Calculated properties

Formula  Symmetry  System  Method  Calculated electronic band gap [eV]  expt.
cubic TiS2  Fd-3m  -1.6% uniaxial strain along [001]  ωB97X  4.21  unstrained TiS2 (C6 (CdI2 type), P-3m1): optical gap 0.7 eV (298 K, near-stoichiometric, slightly Ti-rich)
cubic HfFeZn4  F-43m, #216  -  hybrid DFT (HSE06)  0.15  -
hexagonal CaAl2As2  P6_3/mmc, #194  at the lattice parameters of CaTl2As2  optPBE-vdW  0.00  -
La3In4Ge2  C2/m  -1.5% biaxial strain in the (001) plane  hybrid DFT (HSE06)  0.00  -
triclinic Li4In2Al2Se3S5  P1, #1  (100) biaxial strain, ε = -0.5%  hybrid DFT (HSE06)  3.68  -
kesterite Cu2CdSnSe4  I-4, #82  -  SCAN0  1.26  Cu2CdSnSe4 (stannite, I-42m): band gap 0.94 eV (300 K, direct, average or recommended value)
trigonal NaLiTa2S4  P-3m1, #164  -  MN15  2.34  -
cubic DyAgCu4  F-43m, #216  at the lattice parameters of UAgCu4  DFT (r2SCAN)  0.00  -